| Compound | System | Theory | Remark | Reaction energy (from the separated reactants to the adsorbed products) [eV] |
|---|---|---|---|---|
| clean ruthenium (0001) surface | reaction Ru(chd)(CO)3 → Ru(chd)(CO)2* + CO* (Ru(chd)(CO)3 = tricarbonyl(1,3-cyclohexadiene)ruthenium) at a full inhibitor layer of ethanol (bound by EtOH → C2H5O* + ½ H2; 5.7 per nm²), less one molecule per cell,, 1.57 nm² cell | r²SCAN+rVV10 | not checked against measurements; the inhibitors move aside, over an unknown barrier | -2.90 |